Simulation summary

LAK run on InAl4AsPSb3 (space group No. 1), P1 ordering, 80% unlike pairs finished: average electron effective mass = 0.33 m0
r²SCAN run on BaSrGe2Se4 (space group No. 10), at the lattice parameters of BaSrSn2Se4 finished: K0 = 33 GPa
LAK run on TaPt6Ga (space group No. 123) (remark: doubtful: it includes the strain energy of another functional's geometry) finished: formation enthalpy = -0.61 eV atom⁻¹
HISS+SOC run on Ag2CdSnSTe3 (space group No. 8), Cm ordering, 50% unlike pairs finished: calculated electronic band gap = 1.03 eV